First-principles data

With r2SCAN, we obtain for HfCu2 in Cmme (no spin) a volume of 14.9 Å³/atom.